Simulation summary

HSE06 on r2SCAN geometries predicts that an O atom (bonded to 2 Ga and 1 Zn at 1.82 to 1.91 Å) in low-density a-InGaZnO₄ model with ρ = 5.53 g·cm⁻³ (pristine structure from quench run 2) (remark: such values missed their lab check; a learned potential made the glass) has an electric quadrupole coupling constant C_Q of the O-17 nucleus of 5.14 MHz.